First-principles data

We ran r²SCAN on Ra2ZnIrO6 (Fm-3m) and found that its electron effective mass is 1.90 mₑ. When Ta7Cu3O19 (P63/m) is calculated with r²SCAN, the electron effective mass is 0.75 mₑ. When PuLa3K4Te8 (R-3m) is calculated with r2SCAN+rVV10, the electron effective mass is 11.00 mₑ. When Ti2MgO4 (Imma) is calculated with r2SCAN+U, the electron effective mass is 6.10 mₑ. We ran r2SCAN+rVV10 on Pb3SrBr8 (R-3m) and found that its electron effective mass is 0.72 mₑ. When NiCrO(PO4) (C2/c) is calculated with r2SCAN+U, the electron effective mass is 1.40 mₑ. We ran r²SCAN on Na2Mg(SO4)2·4H2O (P21/c) and found that its electron effective mass is 0.53 mₑ. When CrInCu2O4 (P-3m1) is calculated with r2SCAN+U, the electron effective mass is 0.56 mₑ.